formula  space group  theory  remark  heat of formation [eV atom⁻¹]  experimental value
Ca6HfSe8  #225  LDA  -  -1.94  -
Hg8SeTe7  #115  r²SCAN+D3(BJ)-ATM  -  -0.18  -
GeSe2  #60  HSE06  -  0.00  GeSe2 (phase not stated): formation enthalpy = -93.2 kJ/mol (298.15 K)
Al2SSeTe  #9  WC  doubtful: it includes the strain energy of another functional's geometry  -0.73  -
CsKLiTe4V  #82  PBEsol  -  -0.62  -
AuKSe2Zn  #67  r2SCAN  -  -0.82  -
ClSbSe  #160  rev-vdW-DF2  -  -0.60  -
IrSnTa  #216  AM05  -  -0.49  -